Computed values

formula; system; functional; remark; result
amorphous oxide of In and Zn in the atomic ratio 1:2; O atom (bonded to 1 In and 3 Zn at 1.94 to 2.12 Å) (the 2nd highest in coupling of 3 such), undefected host, quenched structure no. 1; r2SCAN; "such values missed their lab check; a learned potential made the glass; the sign means little, as η is near 1"; "¹⁷O NMR quadrupolar coupling parameter C_Q -1.67 MHz; electric-field-gradient (EFG) asymmetry η 0.99"
amorphous In-Ga-Zn oxide (In:Ga:Zn = 2:1:3); "O atom (bonded to 1 In, 1 Ga and 1 Zn; 3.79 Å from the defect) at interstitial H (charge -1; as H on metal; nearest metals Ga at 1.7 Å, Zn at 2.0 Å, Zn at 2.4 Å, Zn at 2.8 Å and Zn at 3.2 Å)"; r2SCAN; "such values missed their lab check; a learned potential made the glass; usually not the lowest form at this charge; the sign means little, as η is near 1"; "¹⁷O NMR quadrupolar coupling parameter C_Q -3.55 MHz; electric-field-gradient (EFG) asymmetry η 0.97"
In-Ga-Zn oxide (amorphous, 10:1:1 metal atomic ratio); O atom (bonded to 3 In at 2.02 to 2.13 Å), undefected host, quenched structure no. 2; LAK on r²SCAN geometries; "such values missed their lab check; a learned potential made the glass"; ¹⁷O NMR quadrupolar coupling parameter C_Q 4.20 MHz
In-Ga-Zn oxide (amorphous, 2:2:1 metal atomic ratio); O atom (bonded to 1 In, 1 Ga and 1 Zn at 1.86 to 2.09 Å), undefected host, quenched structure no. 6; LAK on r²SCAN geometries; "such values missed their lab check; a learned potential made the glass"; ¹⁷O NMR quadrupolar coupling parameter C_Q 2.59 MHz
InGaZnO4 (amorphous); "O atom (bonded to 1 In, 2 Ga and 1 Zn; 3.93 Å from the defect) at an O vacancy (charge +2; the missing O was bonded to 1 In, 1 Ga and 2 Zn; nearest metals Zn at 1.9 Å, Ga at 2.1 Å, Zn at 2.5 Å, In at 3.0 Å and Ga at 3.1 Å)"; LAK on r²SCAN geometries; "such values missed their lab check; a learned potential made the glass"; ¹⁷O NMR quadrupolar coupling parameter C_Q -2.64 MHz
In-Ga-Zn oxide (amorphous, 5:1:6 metal atomic ratio); "O atom (bonded to 2 In and 2 Zn; 2.66 Å from the defect) at an O vacancy holding one H (charge -1; as H on metal; the missing O was bonded to 2 In and 2 Zn; nearest metals Zn at 1.8 Å, In at 2.0 Å, Zn at 2.3 Å, In at 2.7 Å and In at 3.7 Å)"; HSE06 on r²SCAN geometries; "such values missed their lab check; a learned potential made the glass; it may ionize in a larger cell; metals trap two of the electrons, and in HSE06 such forms are almost never as stable as charge +1"; ¹⁷O NMR quadrupolar coupling parameter C_Q -2.52 MHz
In-Ga-Zn oxide (amorphous, 4:2:3 metal atomic ratio); "O atom (of a hydroxyl; neighbours In at 2.14 Å (which has 5 O), In at 2.22 Å (6 O); H at 0.974 Å; 0.97 Å from the defect) at interstitial H (charge -1; as a hydroxyl; nearest metals In at 2.6 Å, In at 2.7 Å, In at 3.0 Å, Zn at 3.0 Å and In at 3.2 Å)"; r2SCAN; "such values missed their lab check; a learned potential made the glass; metals trap two of the electrons, and in HSE06 such forms are almost never as stable as charge +1"; "¹⁷O NMR quadrupolar coupling parameter C_Q -5.88 MHz; electric-field-gradient (EFG) asymmetry η 0.42"
In-Ga-Zn oxide (amorphous, 2:1:1 metal atomic ratio); "O atom (bonded to 2 In, 1 Ga and 1 Zn; 3.00 Å from the defect) at interstitial H (charge -1; as a hydroxyl; nearest metals Zn at 2.5 Å, Zn at 2.6 Å, Ga at 2.7 Å, In at 2.8 Å and Ga at 3.0 Å)"; HSE06 on r²SCAN geometries; "such values missed their lab check; a learned potential made the glass; the structure isn't a minimum in HSE06; metals trap two of the electrons, and in HSE06 such forms are almost never as stable as charge +1; includes a lasting rearrangement of the glass"; ¹⁷O NMR quadrupolar coupling parameter C_Q 1.68 MHz
amorphous In-Ga oxide (In:Ga = 2:1); "O atom (bonded to 3 In; 3.15 Å from the defect) at interstitial H (charge -1; as a hydroxyl; nearest metals Ga at 2.4 Å, In at 2.7 Å, In at 2.8 Å, In at 2.8 Å and In at 3.2 Å)"; HSE06 on r²SCAN geometries; "such values missed their lab check; a learned potential made the glass; it may ionize in a larger cell; metals trap two of the electrons, and in HSE06 such forms are almost never as stable as charge +1"; ¹⁷O NMR quadrupolar coupling parameter C_Q 4.98 MHz
In-Ga-Zn oxide (amorphous, 3:2:1 metal atomic ratio); O atom (bonded to 1 In, 2 Ga and 1 Zn at 1.90 to 2.29 Å), undefected host, quenched structure no. 1; LAK on r²SCAN geometries; "such values missed their lab check; a learned potential made the glass"; ¹⁷O NMR quadrupolar coupling parameter C_Q 2.84 MHz
amorphous oxide of In and Ga in the atomic ratio 1:1; "O atom (bonded to 4 In; 3.62 Å from the defect) at interstitial H (charge +1; as a hydroxyl; nearest metals Ga at 2.3 Å, Ga at 2.3 Å, Ga at 2.5 Å, Ga at 2.9 Å and In at 3.2 Å)"; HSE06 on r²SCAN geometries; "such values missed their lab check; a learned potential made the glass"; ¹⁷O NMR quadrupolar coupling parameter C_Q 1.82 MHz
Ga2O3 (amorphous); "O atom (bonded to 3 Ga; 2.37 Å from the defect) at an O vacancy (charge +2; the missing O was bonded to 3 Ga; nearest metals Ga at 2.4 Å, Ga at 2.4 Å, Ga at 3.0 Å, Ga at 3.2 Å and Ga at 3.5 Å)"; HSE06 on r²SCAN geometries; "such values missed their lab check; a learned potential made the glass; includes a lasting rearrangement of the glass"; ¹⁷O NMR quadrupolar coupling parameter C_Q 5.69 MHz
amorphous oxide of In and Ga in the atomic ratio 3:1; "O atom (bonded to 2 In and 1 Ga; 2.73 Å from the defect) at an O vacancy holding one H (charge -1; as H on metal; the missing O was bonded to 2 In and 2 Ga; nearest metals Ga at 2.0 Å, In at 2.2 Å, In at 2.4 Å, Ga at 2.5 Å and Ga at 3.3 Å)"; LAK on r²SCAN geometries; "such values missed their lab check; a learned potential made the glass; it may ionize in a larger cell; metals trap two of the electrons, and in HSE06 such forms are almost never as stable as charge +1; includes a lasting rearrangement of the glass"; ¹⁷O NMR quadrupolar coupling parameter C_Q 4.43 MHz
In-Ga-Zn oxide (amorphous, 4:1:1 metal atomic ratio); "O atom (bonded to 3 In and 1 Zn; 2.98 Å from the defect) at an O vacancy (charge +2; the missing O was bonded to 2 In, 1 Ga and 1 Zn; nearest metals Ga at 2.3 Å, In at 2.3 Å, In at 2.5 Å, Zn at 2.7 Å and In at 3.6 Å)"; HSE06 on r²SCAN geometries; "such values missed their lab check; a learned potential made the glass; includes a lasting rearrangement of the glass"; ¹⁷O NMR quadrupolar coupling parameter C_Q 3.72 MHz
In-Ga-Zn oxide (amorphous, 2:3:1 metal atomic ratio); "O atom (bonded to 1 In, 1 Ga and 1 Zn; 2.59 Å from the defect) at interstitial H (charge -1; as H on metal; nearest metals Ga at 1.8 Å, In at 2.0 Å, Ga at 2.8 Å, Ga at 3.0 Å and Ga at 3.2 Å)"; HSE06 on r²SCAN geometries; "such values missed their lab check; a learned potential made the glass; usually not the lowest form at this charge"; ¹⁷O NMR quadrupolar coupling parameter C_Q 5.05 MHz
amorphous oxide of In and Zn in the atomic ratio 2:1; "O atom (bonded to 3 In and 1 Zn; to 2 In and 1 Zn without the defect; 3.38 Å from the defect) at interstitial H (charge +1; as a hydroxyl; nearest metals In at 2.6 Å, Zn at 2.6 Å, In at 2.7 Å, In at 3.1 Å and In at 3.2 Å)"; r2SCAN; "such values missed their lab check; a learned potential made the glass; includes a lasting rearrangement of the glass"; "¹⁷O NMR quadrupolar coupling parameter C_Q -3.14 MHz; electric-field-gradient (EFG) asymmetry η 0.56"